Computed values

| Compound | System | Functional | Remark | ⁷¹Ga quadrupolar coupling constant C_Q [MHz] | EFG tensor asymmetry |
|---|---|---|---|---|---|
| low-density non-crystalline InGaZnO₄ (mass density 5.53 g/cm³) | Ga atom (bonded to 4 O; 3.82 Å from the defect) at an O vacancy (charge +2; the missing O was bonded to 1 Ga and 2 Zn; nearest metals Zn at 2.3 Å, Ga at 2.3 Å, Ga at 3.0 Å, Zn at 3.2 Å and Ga at 3.8 Å) | r2SCAN | such values missed their lab check; a learned potential made the glass; includes a lasting rearrangement of the glass | -20.5 | 0.43 |